When the (100) surface of ZrTiGe2O8 in Cmm2 (9.6 Å film) is calculated with rigid-ion Morse (force field), the surface energy is 1.92 J/m2.

We ran r2SCAN on HfTaN in #129 and found that its formation energy is -1.23 eV/atom.

When the Ce₂O₂S(11-20) surface in #164 (thickness t = 7.8 Å) is calculated with PBEsol+SOC, the calculated band gap is 0.00 eV.

We ran HISS on SrZnOTe in #186 and found that its mean electron effective mass is 0.23 m_e.

We ran LDA on the CoAs₂O₆(11-20) surface in #162 (thickness t = 9.6 Å) (remark: not the ground state; doubtful: it includes the strain energy of another functional's geometry) and found that its surface energy is 1.60 J/m2.

We ran HSE06 on Ag substituting for Pd (12-fold site) in La3Pd5Si in C2/m (1 in 20) and found that its density of states within about 0.4 eV of the Fermi level is 0.394 states/eV per atom.

When a N-on-P substitution (next to 2 Ga and 2 In) in InGaPAs in #25 (1-in-8 replacement) is calculated with PBEsol, the substitution energy is 1.13 eV.

When Cu substituting for Ir (site 1 of 3) in Ir3PtGe4 in Pm (1 in 12) is calculated with PBEsol, the substitution energy is 0.26 eV.

We ran BEEF-vdW on Al substituting for Sn in Ag2CuSnS4 in I-4 (1 in 4) and found that its density of states within about 0.4 eV of the Fermi level is 0.642 states/eV per atom.

When the RuCo₃(11-20) surface in #187 (thickness t = 3.8 Å) is calculated with r2SCAN, the net magnetic moment is 1.66 μB/atom.

When Sc₂Mo₂B₃ in #2 is calculated with HSE06, the density of states within about 0.4 eV of the Fermi level is 0.317 states/eV per atom.

When HfZr₄C₅ in #12 is calculated with vdW-DF2, the density of states within about 0.4 eV of the Fermi level is 0.154 states/eV per atom.

We ran HSE06 on NaCa₂NSe in #123 and found that its calculated band gap is 1.44 eV.

When a Fe-on-Mn substitution in MnPt₇ in #139 (1-in-4 replacement) is calculated with PBEsol, the density of states within about 0.4 eV of the Fermi level is 1.109 states/eV per atom, the spin polarisation near the Fermi level is 6.86 % and the largest spin moment on one atom is 3.937 μB.

When a Mo-on-Sn substitution in rock-salt SnSe (1-in-16 replacement) is calculated with SCAN+rVV10 (remark: doubtful: it includes the strain energy of another functional's geometry), the substitution energy is 1.84 eV.

When a Cl-on-O substitution (next to 4 La) in La₂Ir₂O₇ in #227 (1-in-28 replacement) is calculated with mBEEF, the density of states within about 0.4 eV of the Fermi level is 0.395 states/eV per atom.

When the (110) surface of Co2Pt2Cu in Imm2 (8.5 Å film) is calculated with PBEsol, the work function is 5.32 eV.

When the CdCN₂(110) surface in #122 (thickness t = 6.9 Å) is calculated with WC, the calculated smallest direct gap is 3.058 eV.

When Ru₃OsTe₄Se₄ in #12 is calculated with r2SCAN, the volume is 21.0 Å³/atom.

We ran vdW-DF-C09 on LaCo in #11 and found that its calculated band gap is 0.00 eV.

When AgCuAlInTe₄ in #82 is calculated with r2SCAN, the volume is 30.4 Å³/atom.

When the La₂MnNiO₆(010) surface in #14 (thickness t = 10.8 Å) is calculated with r2SCAN, the net magnetic moment is 0.50 μB/atom.

We ran optPBE-vdW on a slab cut parallel to the (100) plane of K₂PdS₂ (approx. thickness 9 Å, Rb instead of the outermost K) and found that its work function is 2.69 eV.

When a neutral B interstitial in CaPd2Zn2 in I4/mmm (30-atom cell, from the pure elements) is calculated with r2SCAN+SOC (remark: doubtful: it includes the strain energy of another functional's geometry), the formation energy is 1.07 eV.